Simulation summary

1. 12R-PbI2 in R-3m, No. 166, two-dimensional (2D) nanosheet, 1 layer: DFT (LDA) IP 6.57 eV
2. monoclinic BaPCl(0 1 0) surface in Cc, No. 9, 4.7 Å film: DFT (PBE) IP 3.70 eV
3. 2H β-GaSe, two-dimensional (2D) nanosheet, 4 layers: HSE06@PBE IP 5.62 eV; vs experimental value: GaSe (phase not stated): ionisation energy = 5.4 eV
4. w-InN(11-20) surface, 7.1 Å film: DFT (PBEsol) IP 5.43 eV
5. diamond cubic Si(0 0 1) surface, 6.8 Å film, hydrogen-capped: r²SCAN+rVV10 IP 5.47 eV
6. zinc-blende BP in F-43m, (110) surface, 16.1 Å film: vdW-DF-C09 IP 5.46 eV
7. rhombohedral ordered Ge0.75Si0.25(11-20) surface in R3m, No. 160, 9.8 Å film, hydrogen-capped: DFT (LDA) IP 4.53 eV
8. cubic K2SiF6(1 1 0) surface, 5.7 Å film: PBE0@PBE IP 10.51 eV
9. monoclinic InGaSeTe(1 0 0) surface in C2, No. 5, 12.7 Å film: DFT (LDA) IP 5.24 eV
10. monoclinic ordered W0.25Mo0.75O3 in Cm, No. 8, two-dimensional (2D) nanosheet, 1 layer: DFT (LDA) (remark: doubtful) IP 8.71 eV
11. 3R-MoSSe, two-dimensional (2D) nanosheet, 4 layers: PW91 (remark: doubtful) IP 5.77 eV
12. monoclinic As2Se3 in P21/c, No. 14, two-dimensional (2D) nanosheet, 1 layer: HSE06@PBE IP 5.69 eV